First-principles data

According to rVV10, monoclinic ReZrS4 [Cm, no. 8] has a formation energy per atom of -1.04 eV atom⁻¹.
According to r²SCAN, tetragonal Ru6NbTi [P4/mmm, no. 123] (remark: doubtful: it includes the strain energy of another functional's geometry) has a formation energy per atom of -0.15 eV atom⁻¹.